* In6GaPAs6 in P1: DFT-r2SCAN cell parameter a 4.257 Å, b-axis length 4.257 Å, lattice parameter c 24.49 Å
* Ti4C2GeSn in P-6m2, (11-20) face, d_slab = 6.2 Å: DFT-r2SCAN near-Fermi-level density of states (DOS, window half-width ≈ 0.2 eV) 0.678 states/eV per atom
* Ba2N6BrCl in Pm: MACE-MPA-0 (machine-learned potential) vt (polycrystal) 2.291 km/s, Debye temperature from elastic constants 276.2 K
* Sn2S3Se in Cm: DFT (LDA) calculated width of the largest electronic gap close to EF 0.806 eV, calculated ε(lowest unoccupied) − ε(highest occupied) 0.806 eV